Simulation summary

| formula | case | theory | remark | impurity segregation energy at its preferred segregation site, relative to its preferred site in bulk molybdenum (negative if bound) [eV] |
|---|---|---|---|---|
| silver at the symmetric [-111] tilt boundary Σ13 (431) of bcc molybdenum | solute concentration per unit boundary area: 0.99 nm⁻² | RPBE | the same calculation in r2SCAN missed its lab check | -0.73 |